Calculated properties

r²SCAN+rVV10 run on HfF4(100) slab, ligand transfer F* + WCl6 → Cl* + WFCl5, which hands Cl to a top Hf atom (originally bonded to 6 F), 1.52 nm² cell finished: interatomic Cl-Hf distance in the activated complex (bond made by the reaction) = 2.53 Å, interatomic W-F distance in the activated complex (bond made by the reaction) = 2.59 Å, r(W-Cl) at the TS, bond broken = 2.83 Å, r(F-Hf) at the TS, bond broken = 1.95 Å, lower bound on the magnitude of the transition-state imaginary frequency = 52 cm^-1